Simulation summary

Calculations on Nb4CN3 (Pmm2) with HSE06 (remark: doubtful: it includes the strain energy of another functional's geometry) yield an enthalpy of formation of -1.04 eV per atom. Calculations on YCuAu$_{4}$ (R3m) with HSE06 (remark: doubtful: it includes the strain energy of another functional's geometry) yield an enthalpy of formation of -0.48 eV per atom. With PET-MAD-S 1.6 (machine-learned potential), we obtain for ordered In$_{0.5}$Al$_{0.5}$BN$_{2}$ (Pm) an enthalpy of formation of -0.71 eV per atom. With r²SCAN, we obtain for RuIr7 (Fm-3m) an enthalpy of formation of -0.02 eV per atom. With LDA, we obtain for LiLaScCd (F$\bar{4}$3m) an enthalpy of formation of -0.06 eV per atom. With MACE-MPA-0 (machine-learned potential), we obtain for Zn2SeS (R3m) an enthalpy of formation of -0.36 eV per atom. Calculations on CaAgAsO$_{4}$ (Cmcm) with r2SCAN+D3(BJ) yield an enthalpy of formation of -1.87 eV per atom. With r²SCAN, we obtain for KCaBr$_{3}$ (R$\bar{3}$) an enthalpy of formation of -2.30 eV per atom.